DFT results

| Crystal | Symmetry | Case | Functional | Remark | Result |
|---|---|---|---|---|---|
| C1 Hf3 | P6_322 | - | r2SCAN meta-GGA | - | incompressibility 150 GPa |
| CsLiTlBi | R3m | - | r2SCAN meta-GGA | - | directional harmonic mean hole mass ⟨1/mh*⟩⁻¹ 0.386 m_e |
| Ag1 Cd1 Y10 | I4/mmm | - | HSEsol | - | near-Fermi-level density of states (DOS, window half-width ≈ 0.4 eV) 1.187 states/eV per atom |
| Co2 Ir1 Rh1 | I-4m2 | - | PET-OMat-S (machine-learned potential) | - | frequency of the lowest Γ-point optical mode (negative values denote imaginary frequencies) 149.8 cm-1 |
| S1 Se7 Ta1 W3 | Pm | neutral vacancy on the Se sublattice (V_{Se}) (site 1 of 7), 24-atom cell | r2SCAN meta-GGA | - | near-Fermi-level density of states (DOS, window half-width ≈ 0.4 eV) 0.314 states/eV per atom |
| In3Se2 | Fdd2 | neutral In-on-Se antisite, 30-atom cell, In-rich | HSE06 hybrid DFT | doubtful: it includes the strain energy of another functional's geometry | formation enthalpy 0.79 eV |
| Ba1 H4 Ni1 Sr1 | Cmcm | - | DFT (PBEsol) | - | E_f -0.38 eV per atom |
| Nb1 Pd2 Pt4 (100) | C2/m | 8.7 Å film | HSE12 | - | work function φ 4.91 eV |
| Ga1 Sc2 Zn1 (110) | Fm-3m | 4.7 Å film | PET-OMAD-S (machine-learned potential) | - | surface energy per unit area 1.38 J m⁻² |
| Al1 As2 In5 Sb4 | P1 | neutral As on the Sb site (As_{Sb}) (site 4 of 4), 36-atom cell, from the pure elements | optB88-vdW | doubtful: it includes the strain energy of another functional's geometry | formation enthalpy -0.42 eV |
| Ba2LaRuO6 | P-1 | Na substituting for Ba, 1 in 6 | WC | not the ground state | total spin moment per cell 7.999 μB; highest spin magnetic moment among all atomic sites 1.748 μB |
| H1 In1 O2 | P2_13 | Pb incorporated on the In sublattice (Pb_{In}), 1 in 8 | GAM | - | substitutional energy 1.91 eV |
| Ag3 Au1 (010) | C2/m | 5.7 Å film | DFT-LDA | - | work function φ 4.45 eV |
| Cs2GeI4 | I4/mmm | (100) surface, 5.8 Å film | HSE06 hybrid DFT | - | theoretical energy band gap 2.24 eV |
| Cu3SbS4 | Pmn21 | Te substituting for S (site 3 of 3), 1 in 16 | r2SCAN meta-GGA | - | substitutional energy 0.81 eV |
| Ta3Mo8 | C2/m | Nb substituting for Ta (site 2 of 2), 1 in 9 | DFT (PBEsol) | - | near-Fermi-level density of states (DOS, window half-width ≈ 0.4 eV) 0.496 states/eV per atom |
| Si3 Sn1 (100) | Pmmn | 12.1 Å film, hydrogen-capped | HSE06 hybrid DFT | - | distance between the slab's top and bottom atomic planes, not counting H 10.22 Å; shortest distance between non-H atoms 2.340 Å |
| La1 Ni1 S3 Sc1 (010) | P2_1/m | 7.5 Å film | HLE16 | - | conduction band minimum below the vacuum level 5.19 eV |
| Ba2 Mn1 Se6 Ti1 (10-10) | P-3m1 | 6.0 Å film | HSE06 hybrid DFT | not the ground state; doubtful: it includes the strain energy of another functional's geometry | surface energy per unit area 0.20 J m⁻² |
| Fe2 Ge1 Pt5 | Pbam | Si incorporated on the Ge sublattice (Si_{Ge}), 1 in 4 | HSE12s | - | near-Fermi-level density of states (DOS, window half-width ≈ 0.4 eV) 0.155 states/eV per atom; total spin moment per cell 0.000 μB; highest spin magnetic moment among all atomic sites 3.650 μB |
| Al4 As3 P1 | I-42m | neutral Al on the As site (Al_{As}) (site 2 of 2), 64-atom cell, from the pure elements | r2SCAN+rVV10 | - | formation enthalpy 4.30 eV |
| O5 Ti4 | I4/m | H incorporated on the O sublattice (H_{O}) (4-fold site), 1 in 20 | DFT (PBEsol) | - | near-Fermi-level density of states (DOS, window half-width ≈ 0.4 eV) 0.496 states/eV per atom |
| Ag1 Cd2 Cu1 Ti8 | Pmm2 | - | r2SCAN meta-GGA | doubtful: the cell and its end members may not have kept one structure | mixing energy relative to Ti4CdAg and Ti4CdCu in the Pmmn structure 5.130 meV atom⁻¹ |
| CdGeO3 (cadmium metagermanate) | R-3c | - | DFT-LDA | - | CBM effective mass 0.18 m_e |